Calculated properties

α-quartz SiO2, Li interstitial adjacent to a Ga dopant on a Si site (Li_{i}–Ga_{Si}), charge -1, spin 1/2, about C1 symmetry, nucleus: O with 1 Si at 1.58 Å, 1 Li at 1.80 Å and 1 Ga at 2.11 Å, 2.11 Å from the atom with the most spin by HSE (remark: this charge is never the stable one) → ¹⁷O HFC principal value Aii (lowest in magnitude) -128 MHz, ¹⁷O A-tensor eigenvalue of intermediate magnitude -128 MHz, largest-magnitude principal value of the ¹⁷O hyperfine tensor -190 MHz, core-polarization contribution to the ¹⁷O isotropic hyperfine coupling constant 14.6 MHz
theta-Al2O3, H interstitial adjacent to a H interstitial (H_{i}–H_{i}), charge -1, spin 1/2, about C1 symmetry, nucleus: O with 4 Al at 1.83 to 2.01 Å, 2.24 Å from the atom with the most spin by HSE (remark: this charge is never the stable one) → ¹⁷O HFC principal value Aii (lowest in magnitude) -20.9 MHz, ¹⁷O A-tensor eigenvalue of intermediate magnitude -21.0 MHz, largest-magnitude principal value of the ¹⁷O hyperfine tensor -36.8 MHz, core-polarization contribution to the ¹⁷O isotropic hyperfine coupling constant 3.64 MHz
rutile (TiO2), Cr dopant on a Ti site (CrTi), charge 0, spin 1, about C2 symmetry, nucleus: O with 2 Ti at 1.93 to 1.96 Å and 1 Cr at 1.94 Å, 1.94 Å from the atom with the most spin, mean of 2 alike by HSE → ¹⁷O HFC principal value Aii (lowest in magnitude) -1.14 MHz, ¹⁷O A-tensor eigenvalue of intermediate magnitude 1.77 MHz, largest-magnitude principal value of the ¹⁷O hyperfine tensor 6.25 MHz, core-polarization contribution to the ¹⁷O isotropic hyperfine coupling constant -0.10 MHz
HfZrO4 [Pc], Y dopant on a Zr site adjacent to a Ta dopant on a Hf site (YZr–TaHf), polar orthorhombic phase, Hf and Zr in alternate (001) planes, charge +1, spin 1/2, about C1 symmetry, nucleus: O with 2 Hf at 2.09 to 2.13 Å, 1 Zr at 2.20 Å and 1 Y at 3.02 Å, 2.7 Å from the atom with the most spin by HSE (remark: a lower, rearranged state exists) → ¹⁷O HFC principal value Aii (lowest in magnitude) 0.27 MHz, ¹⁷O A-tensor eigenvalue of intermediate magnitude 0.51 MHz, largest-magnitude principal value of the ¹⁷O hyperfine tensor -25.2 MHz, core-polarization contribution to the ¹⁷O isotropic hyperfine coupling constant 7.16 MHz
beta-Ga2O3, native Ga interstitial adjacent to a Mg dopant on a Ga site (Ga_{i}–Mg_{Ga}), charge +1, spin 1/2, on the Ga site with 6 O at a mean 2.00 Å, about C1 symmetry, nucleus: O with 3 Ga at 1.85 to 1.97 Å, 2.94 Å from the atom with the most spin by HSE (remark: this charge is never the stable one) → ¹⁷O HFC principal value Aii (lowest in magnitude) -73.0 MHz, ¹⁷O A-tensor eigenvalue of intermediate magnitude -73.2 MHz, largest-magnitude principal value of the ¹⁷O hyperfine tensor -111 MHz, core-polarization contribution to the ¹⁷O isotropic hyperfine coupling constant 9.05 MHz
monoclinic ZrO2 [P21/c], La on Zr's site next to a vacancy of O, charge 0, spin 1/2, on the O site with 3 Zr at a mean 2.09 Å, about C1 symmetry, nucleus: O with 3 Zr at 2.09 to 2.16 Å and 1 La at 3.13 Å, 4.63 Å from the atom with the most spin by HSE → ¹⁷O HFC principal value Aii (lowest in magnitude) -3.62 MHz, ¹⁷O A-tensor eigenvalue of intermediate magnitude -3.67 MHz, largest-magnitude principal value of the ¹⁷O hyperfine tensor -9.92 MHz, core-polarization contribution to the ¹⁷O isotropic hyperfine coupling constant 1.28 MHz